monoclinic Ca₅Sn₄ (space group C2/m) by r2SCAN meta-GGA -> volume 30.9 Å3/atom
orthorhombic RbI₂Br₄ (space group Fddd) by r2SCAN+rVV10 -> E_f -0.55 eV per atom
orthorhombic MnAu₃Al₂ (space group Cmmm) by r2SCAN meta-GGA -> Fermi-level DOS including spin-orbit effects 0.29 per eV per atom
Ni3Rh2B2 (space group C2/m) by r2SCAN meta-GGA -> ε2 at 3 eV excluding the intraband (Drude) term 11, ε2 at 5 eV excluding the intraband (Drude) term 8.0
monoclinic Ba₆RhIn₂ (space group P2₁/c) by r2SCAN meta-GGA -> occupation n_5p per In atom 3.2, centre of gravity of the occupied In 5p states with respect to the Fermi energy -0.71 eV
KNbWO6 (space group Ima2) by r2SCAN meta-GGA -> calculated direct band gap deformation potential ∂Eg,dir/∂ln V 0.67 eV, bulk modulus (K) 82.8 GPa
tetragonal Cs₂KMn₂Br₇ (space group I4/mmm) by r2SCAN+U+rVV10 -> volume 33.2 Å3/atom
tetragonal Rh₆IrPd (space group P4/mmm) by r2SCAN meta-GGA -> average partial charge on rhodium by Bader partitioning 0.04 e, average partial charge on iridium by Bader partitioning -0.11 e, average partial charge on palladium by Bader partitioning -0.10 e
K2AgZnBr5 (space group Cmc21) by r2SCAN+rVV10 -> ⟨V_Bader⟩(K) 20.9 Å³, ⟨V_Bader⟩(Ag) 21.3 Å³, ⟨V_Bader⟩(Zn) 13.5 Å³, ⟨V_Bader⟩(Br) 36.9 Å³
tetragonal Y₂PdAu₃Ga₄ (space group P-4m2) by r2SCAN meta-GGA -> free-carrier plasma frequency 5.21 eV, rms Fermi velocity ⟨v_F²⟩^(1/2) 6.65 ×10⁵ m/s, ρ·λ 12.4 ×10⁻¹⁶ Ω m², minimum plasma frequency 4.48 eV, maximum Drude plasma frequency 5.54 eV, ρλ along the most favorable axis 10.8 ×10⁻¹⁶ Ω m²
monoclinic Ni₂GaGe (space group P2₁) by r2SCAN meta-GGA -> absorption cross section per unit volume of a small sphere in water from 400 to 700 nm 15 μm²/μm³, absorption cross section per unit volume of a small sphere in water from 700 to 1350 nm 3.5 μm²/μm³
orthorhombic YSc₂Pt (space group Cmcm) by r2SCAN meta-GGA -> free-carrier plasma frequency 1.96 eV, rms Fermi velocity ⟨v_F²⟩^(1/2) 1.61 ×10⁵ m/s, ρ·λ 22.5 ×10⁻¹⁶ Ω m², minimum plasma frequency 1.81 eV, maximum Drude plasma frequency 2.19 eV, ρλ along the most favorable axis 18.0 ×10⁻¹⁶ Ω m²